Computed values

Calculations on Ni substituting for B (NiB) in zinc-blende BAs (global-minimum configuration found for each charge state) with HSE06 (remark: not checked against measurements) yield an isotropic principal value of the elastic dipole (positive if it expands the crystal) (charge 0) of 9.6 eV.
Calculations on an O vacancy (charge 0; 0.1 Å into the amorphous Al2O3 from the interface; nearest its centre are In at 1.7 Å, Al at 1.9 Å and O at 2.0 Å) in a stack of a-Al2O3/bixbyite In2O3(001) with PBEsol on HSE06 geometries (remark: atoms' shifts narrowly missed their lab check; one small model of the interface; includes a wider rearrangement of the stack) yield an initial-state O 1s binding-energy shift caused by the defect (one atom 3.3 Å from the defect's centre) of -0.32 eV, an initial-state O 1s binding-energy shift caused by the defect (one atom 3.4 Å from the defect's centre) of 0.15 eV, an initial-state In 3d binding-energy shift caused by the defect (one atom 3.5 Å from the defect's centre) of 0.23 eV, an initial-state Al 2p binding-energy shift caused by the defect (one atom 3.6 Å from the defect's centre) of 0.12 eV and an initial-state Al 2p binding-energy shift caused by the defect (one atom 3.7 Å from the defect's centre) of 0.33 eV.
With transition-state theory on RPBE with PBEsol's prefactor, we obtain for a single Mg adatom at a B step (with a triangular microfacet) of Ti(0001) (remark: the same calculation in r2SCAN+rVV10 missed its lab check on barriers; only a scale, as the barrier is under 3 kT) a rate per path of hopping along the step's foot (250 °C) of 3.1e+11 s⁻¹ and a rate per path of hopping along the step's foot (400 °C) of 5.1e+11 s⁻¹.
With DD-PBE0 on HSE06 geometries, we obtain for W substituting for In neighboring N substituting for O (WIn–NO) in InGaZnO4 (P2/m, No. 10) (Ga and Zn ordered in rows, charge +1, spin 1/2, on the In site with 6 O at a mean 2.19 Å and the O site with 1 Ga and 3 In at a mean 2.15 Å, about Cs symmetry, nucleus: O with 1 W at 2.02 Å, 1 Zn at 2.04 Å and 2 In at 2.22 to 2.23 Å, 2.02 Å from the atom with the most spin, mean of 2 alike) (remark: sensitive to the k-mesh) an isotropic ¹⁷O hyperfine coupling a of -2.80 MHz, an axial ¹⁷O hyperfine coupling b (A∥ = a + 2b) of -4.24 MHz and a net spin on the atom (in its Voronoi cell) of 0.039 electrons.
Calculations on dissolved Si in Ni2Al3 (P-3m1) (rich limits set by the pure elements or spontaneous vacancies, ignoring other compounds) with PBEsol on r2SCAN geometries (remark: the same calculation in r2SCAN missed its lab check; this route is in doubt) yield an equilibrium activation energy of diffusion by Ni vacancies, from its most stable site (Ni-rich) of 7.38 eV and an equilibrium activation energy of diffusion by Ni vacancies, from its most stable site (Al-rich) of 3.23 eV.
Calculations on an O atom (bonded to 1 Ga and 2 Zn; 3.06 Å from the defect) at an O vacancy (charge +2; the missing O was bonded to 1 Ga and 3 Zn; nearest metals Zn at 2.2 Å, Zn at 2.3 Å, Zn at 2.3 Å, Ga at 2.7 Å and Zn at 3.2 Å) in amorphous 1:1:2 indium-gallium-zinc oxide with HSE06 on r2SCAN geometries (remark: such values missed their lab check; a learned potential made the glass) yield a quadrupole coupling C_Q of ¹⁷O of 4.79 MHz.
With G0W0@ωB97X-D3(BJ)//ωB97X-D3(BJ), we obtain for gaseous La(SH)2 (name: bis(sulfanyl)lanthanum) (remark: not checked against measurements) a binding energy of occupied level 1 (counted from the highest, with levels of like energy grouped) of 5.9 eV, a binding energy of occupied level 2 (counted from the highest, with levels of like energy grouped) of 9.3 eV, a binding energy of occupied level 3 (counted from the highest, with levels of like energy grouped) of 9.7 eV, a binding energy of occupied level 4 (counted from the highest, with levels of like energy grouped) of 13.2 eV, a binding energy of occupied level 5 (counted from the highest, with levels of like energy grouped) of 20.9 eV and a binding energy of occupied level 6 (counted from the highest, with levels of like energy grouped) of 26.0 eV.
With HSE06 ΔSCF on r2SCAN+rVV10 geometries, we obtain for a surface Zr atom (bonded to 6 O, and to S of the adsorbate; 1.6 Å below the adsorbate-free surface's top heavy atom) beside intact adsorbed PhSH on hydroxylated m-ZrO2(-111) slab with 4.5 bridge-bonded OH per nm² of surface (adsorbed at a surface density of 0.75 × 10¹⁴ per cm²) (remark: its lab check passed, but had no case like this; at best metastable, as a reacted form is lower; less sure for a transition metal in a compound) a core-level Zr 3d5/2 binding-energy shift (relative to the substrate's own line) of -0.32 eV.
With ωB97M-V/C-PCM//B3LYP-D4, we obtain for the aqueous cleavage of the Sn-O bond of Sn(OH)3-OSn(OH)3 (a cluster model of SnO2) by acetic acid (3 further explicit waters, etchant at 1 mol/L, a path on which the metal first binds the new group) (remark: this method missed its lab check; includes the metal's uptake of water; the metal may hold too few waters; forms with a further bridge, which can be much lower, were left out) a Gibbs energy of the reactant complex relative to the separated reactants (25 °C) of -90.9 kJ/mol, a Gibbs energy of the first transition state relative to the separated reactants (Sn-O forms, 25 °C) of -74.6 kJ/mol, a Gibbs energy of the intermediate relative to the separated reactants (with the bond whole and a new group other than water on the metal, 25 °C) of -116.3 kJ/mol, a Gibbs energy of the second transition state relative to the separated reactants (Sn-O breaks and H transfer, 25 °C) of -68.1 kJ/mol and a Gibbs energy of the product complex relative to the separated reactants (25 °C) of -101.2 kJ/mol.
Calculations on an O atom (bonded to 2 In and 2 Zn at 1.95 to 2.47 Å) in a-In-Zn-O (cation ratio In:Zn = 1:1) (quenched structure 5, no defects) with HSE06 on r2SCAN geometries (remark: such values missed their lab check; a learned potential made the glass) yield a quadrupole coupling C_Q of ¹⁷O of 4.82 MHz.
With LC-ωPBE-D3(BJ)/SMD//B3LYP-D4 with no outer waters, we obtain for the aqueous conversion of [Ce(C10H12N2O8)(H2O)2] (distorted dodecahedral, singlet, ligand bound by 2 amine N and 4 carboxyl O) to [Ce(C10H12N2O8)(H2O)3] (tricapped trigonal prismatic, singlet, ligand bound by 2 amine N and 4 carboxyl O) (balanced by liquid water; ligand, in any protonation state: ethylenediaminetetraacetate) (remark: not checked against measurements) a standard Gibbs energy change at 25 °C of 42.8 kJ/mol.
Calculations on an O atom (bonded to 3 Ga; 3.75 Å from the defect) at interstitial H (charge -1; as H on metal; nearest metals Ga at 1.7 Å, Zn at 1.8 Å, Ga at 2.8 Å, Ga at 3.0 Å and Ga at 3.1 Å) in amorphous 1:4:1 indium-gallium-zinc oxide with r²SCAN (remark: not checked against measurements; a learned potential made the glass; usually not the lowest form at this charge; without the cell's charged background, about 0.2 eV higher per unit of positive charge; with the core hole its sign may differ) yield an initial-state O 1s binding-energy shift (relative to its element's mean in the defect-free film) of 0.24 eV and an initial-state O 1s binding-energy shift (relative to the same atom without the defect) of -0.05 eV.
With r2SCAN+rVV10, we obtain for the band of the bend of OH bonded to two Al and Zn (the 2nd highest in wavenumber of 3 such; one mode per cell) at the reacting site after the step O-SiMe3* + ZnEt2 → O-ZnEt* + SiMe3Et (earlier: SiMe3(NMe2) binds at O-H and loses NMe2 as HNMe2) on hydroxylated α-Al2O3(0001), with 15.3 bridging OH per nm² (1.4 nm² cell) (remark: such values missed their lab check in r2SCAN+rVV10; the product may have lower forms) a harmonic wavenumber of 1029 cm-1 and a harmonic wavenumber with D in place of H of 759 cm-1.
With r²SCAN, we obtain for ZnO (P63mc) with Ti on 6.25% of the Zn sites (2.6×10²¹ cm⁻³) (periodic array of neutral dopants, at the undoped r2SCAN lattice, site symmetry m) (remark: not checked against measurements; another form is close in energy, and other methods may prefer it) a mean linear lattice strain if the cell were freed of 0.506 %, a lattice strain along c if the cell were freed of 0.088 %, a lattice strain perpendicular to c if the cell were freed of 0.715 %, a linear lattice strain per dopant density of 1.91 Å³ and a calculated change in the band gap from the dopants' lattice strain alone of -0.015 eV.
Calculations on Ni(CH2CHCH2)2(g) + 12 H2O2(g) → Ni(s) + 6 CO2(g) + 5 H2(g) + 12 H2O(g) with rev-vdW-DF2 (remark: this method missed its lab check, putting depositions too far uphill) yield an electronic reaction energy of -36.70 eV, a reaction free energy with each gas at 1 bar (200 °C) of -43.66 eV, a reaction free energy with each gas at 1 bar (300 °C) of -44.90 eV and a reaction free energy with each gas at 1 bar (400 °C) of -46.11 eV.
With HSE06 + one-dimensional multiphonon theory, we obtain for N substituting for O (NO) in zircon-type HfSiO4 (total spin moment of 0 μB in the +1 charge state and 1 μB in the 0 charge state) (remark: one charge is never the lowest (negative U); the same atoms are lower as another defect; the spin is unsure; a lower electronic state was found; the carrier changes its orbital on the way; one vibration describes it poorly; other routes probably dominate; such values missed their lab check badly, and real capture can be far faster) a direct multiphonon capture cross-section at 300 K (hole capture at charge 0) of 1.5e-20 cm², a direct multiphonon capture cross-section at 150 K (hole capture at charge 0) of 4.1e-24 cm², a direct multiphonon capture cross-section at 450 K (hole capture at charge 0) of 2.7e-19 cm², a direct multiphonon capture coefficient at 300 K (hole capture at charge 0) of 9.1e-14 cm³/s and an activation energy of the capture cross-section near 300 K (hole capture at charge 0) of 0.23 eV.
With r²SCAN, we obtain for interstitial H near the interface of GeO2 on Ge(110) (1.3 Å into the amorphous GeO2 from interface 2, bonded to 1 O at charge +1, bonded to 1 O at charge -1) (remark: one site in one model; its rebonding leaves an atom further out short of a bond; the H stays a proton, with its electrons on the stack's own atoms; its depth differs with its charge; the same calculation in HSE06 missed its lab check) an effective correlation energy U (charge 0) of -0.34 eV.
With TASK on r2SCAN geometries, we obtain for InGaZnO4 in the R3m structure with 11.1% Ge occupancy of the Zn positions (dopant density 1.4×10²¹ cm⁻³) (non-SOC calculation, crystal with distinct Ga and Zn layers, ordered array of charge-neutral dopants, local symmetry Cs, undoped lattice constants from r2SCAN) (remark: the same calculation in HSE06 missed its lab check) an optical effective mass along c (undoped host with as many electrons in rigid bands) of 1.08 m_e and an optical effective mass perpendicular to c (undoped host with as many electrons in rigid bands) of 0.531 m_e.
Calculations on the F-transfer step from adsorbed CH3F to the Ir(100) surface, CH3F* → CH3* + F* with r2SCAN+rVV10//rev-vdW-DF2 (remark: the same calculation in rev-vdW-DF2 missed its lab check) yield an activation barrier from the adsorbed reactant of 1.37 eV and an energy of the transition state relative to the gas-phase reactant of 1.03 eV.
With RPBE//r2SCAN+rVV10, we obtain for the etch reaction PbF2(s) + H(Me2amd)(g) → PbF(Me2amd)(g) + HF(g) (Me2amd = N,N'-dimethylacetamidinate) of bulk crystalline PbF2 (Fm-3m) (remark: only r2SCAN+rVV10 has a lab check's verdict) an overall reaction energy per atom removed of 1.70 eV.
With HSE06, we obtain for a Ge vacancy near the SiO2/strained Si0.75Ge0.25(001) interface (in-plane lattice parameter of Si) (distance into Si0.75Ge0.25 from interface 1: 2.1 Å, first coordination shell of 1 Ge and 3 Si) (remark: one site in one model; shallow levels aren't counted; the defect moves or rebonds away from this site; includes a wider rearrangement of the stack; its rebonding leaves an atom further out short of a bond) a stable charge with the Fermi level at the CBM of Si0.75Ge0.25 of -1 e.
With r2SCAN+rVV10, we obtain for AlN, layered hexagonal, buckling suppressed by constraint, Nd dopant on 4.17% of cation sites (cell and ions relaxed to zero stress, single Al46Nd2N48 SQS cell) a mean Bader charge of Al of 2.52 e, a mean Bader charge of Nd of 1.82 e and a mean Bader charge of N of -2.49 e.
Calculations on interstitial C in alpha-SnO (P4/nmm) with HSE06 (remark: a lower state may be missing; this method missed its lab check) yield a highest stable charge of 2 e and a lowest stable charge of -2 e.
Calculations on the reaction CoCp(CO)2* → Co(CO)2* + (Cp)* on Co(0001) with harmonic transition-state theory on RPBE//rev-vdW-DF2 (remark: the path may rise further; only an estimate, as no saddle converged) yield a log10 of the forward rate constant in s⁻¹ (200 °C) of -4.3, a log10 of the forward rate constant in s⁻¹ (300 °C) of -1.2, a log10 of the forward rate constant in s⁻¹ (400 °C) of 0.9, a log10 of the backward rate constant in s⁻¹ (300 °C, per site at unit coverages) of -1.0 and a log10 of the reaction probability per collision from the gas (300 °C) of -16.2.